{"compound": "Ge2PbC3", "space_group": "P3m1", "system": "P substituting for Pb, 1 in 4", "method": "PBE", "average DOS within approximately ±0.4 eV of the Fermi level [states/eV per atom]": 0.206}
{"compound": "WSnHfGeO8", "space_group": "Imm2, No. 44", "method": "vdW-DF-cx", "average DOS within approximately ±0.4 eV of the Fermi level [states/eV per atom]": 0.232, "ΔH_mix relative to HfSn2GeO8 (Immm) and HfW2GeO8 (Immm) [meV/atom]": -0.799}
{"compound": "ordered Sn0.25Si0.75", "space_group": "Pmn2_1, No. 31", "method": "GLLB-SC", "theoretical minimum direct band gap [eV]": 0.592}
{"compound": "WC-type molybdenum mononitride", "system": "(11-20) face, 5.7 Å slab", "method": "PBEsol", "γ_surf [J/m^2]": 2.2}
{"compound": "Al2NP", "space_group": "R3m", "system": "neutral P vacancy, under +0.75% of biaxial strain in the (0001) plane (on the ordered crystal's own axes), 28-atom cell, from the pure elements", "method": "PBE", "energy of formation [eV]": 1.6}
{"compound": "ordered In0.5Ga0.5As0.25P0.75", "space_group": "R3m, No. 160", "method": "PBE", "theoretical ε(lowest unoccupied) − ε(highest occupied) [eV]": 0.036}
{"compound": "2H-germanium", "system": "(10-10) face, hydrogen-terminated film, 17.3 Å thick", "method": "HSE06", "remark": "doubtful: the step to a band edge, which was taken from another method's bands, may not hold here", "theoretical minimum direct band gap [eV]": 1.092}
{"compound": "B2CTe", "space_group": "R3m, No. 160", "system": "2D form, thickness 1 layer", "method": "r2SCAN+rVV10+SOC", "average DOS within approximately ±0.2 eV of the Fermi level [states/eV per atom]": 0.162}